Calculated properties

Sc4Te5Se (C2) / DFT-HSE06 / excess enthalpy over a mechanical mixture of R$\bar{3}$c Sc$_{2}$Te$_{3}$ and R$\bar{3}$c Sc$_{2}$Se$_{3}$ 13.61 meV per atom